Computed values

15R-SiC (R3m), uniaxial strain ∥ [11-20]: +1.6% by Tersoff (force field) → energy relative to the unstrained cell 3.669 meV/atom, uniaxial stress, positive in tension 7.093 GPa
AuTlBr4 (C2/m), (010) biaxial strain, ε = -2.25% by rVV10 → energy relative to the unstrained cell 3.583 meV/atom, mean in-plane stress, positive in tension -0.802 GPa
gahnite (ZnAl2O4), uniaxial strain ∥ [111]: -1.5% by optB86b-vdW → energy relative to the unstrained cell 2.427 meV/atom, uniaxial stress, positive in tension -5.092 GPa
SrGeNb2O8 (C2/m), (001) biaxial strain, ε = -3% by N12 → energy relative to the unstrained cell 12.15 meV/atom, mean in-plane stress, positive in tension -3.771 GPa
chalcopyrite ZnSnAs2, (001) biaxial strain, ε = +1% by GGA-PBEsol → energy relative to the unstrained cell 1.280 meV/atom, mean in-plane stress, positive in tension 0.833 GPa
SrO2 (Cmcm), +1.5% uniaxial strain along [001] by TM (remark: doubtful: it relaxed to a cell whose proportions differ from the given one's by over 8%) → energy relative to the unstrained cell 1.665 meV/atom, uniaxial stress, positive in tension 2.341 GPa
Ga5P2As2Sb (R3m), (10-10) biaxial strain, ε = -0.5% by PET-OMAD-S (machine-learned potential) → energy relative to the unstrained cell 0.469 meV/atom, mean in-plane stress, positive in tension -0.661 GPa
ordered Sn0.25Si0.75 (P3m1), (0001) biaxial strain, ε = -0.75% by r²SCAN → energy relative to the unstrained cell 1.532 meV/atom, mean in-plane stress, positive in tension -1.423 GPa